Computed values

amorphous ZrF4, reaction Zr* + TMEDA(g) → Zr(TMEDA)* (TMEDA = tetramethylethylenediamine) at a top Zr atom (originally bonded to 6 F), 1.39 nm² cell by r2SCAN+rVV10 (remark: not checked against measurements; one site of one small amorphous model) => reaction energy of the ligand's uptake -2.66 eV